{"compound": "ScBi2GaO6", "space_group": "R3", "system": "-1.5% strain along [0001], no Poisson relaxation", "method": "B3LYP", "calculated minimum direct band gap [eV]": 4.768}
{"compound": "Mg4HfSiO8", "space_group": "C2/m", "system": "at 8 GPa", "method": "PBE", "remark": "doubtful", "mh* (harmonic average over directions) [m₀]": 3.344}
{"compound": "TiPtS4", "space_group": "P2/m", "method": "PBE+D3(BJ)", "ρ_calc [g/cm^3]": 5.654, "⟨dNN⟩ [Å]": 2.406, "lattice parameter along the a axis [Å]": 5.439, "unit-cell parameter b [Å]": 3.480, "cell length c [Å]": 5.763, "conventional unit cell angle β [degrees]": 91.83}
{"compound": "CaLaPd4Ge4", "space_group": "C2/m", "system": "+3% strain along [010], no Poisson relaxation", "method": "PBE", "N(E) within ~0.2 eV of EF [states/eV per atom]": 0.521}